compound; symmetry; theory; enthalpy of formation [eV/atom]
Al4PAs2Sb; P-4m2; PBEsol; -0.4
NaCaP; P4/nmm; PET-OMAD-S (machine-learned potential); -0.7